Compound & Space group & Theory & Fröhlich coupling α of the more strongly coupled carrier, with r2SCAN's phonons \\
\hline
sodium lanthanum oxide Na$_3$LaO$_3$ & Pm-3m, No. 221 & r2SCAN's bands and phonons, by Fröhlich's formula & 5.7 \\